First-principles data

[r2SCAN+rVV10] UMnC2 [Pnma], anion: C: energy of hydrolysis to CH4 = -3.28 eV per H₂O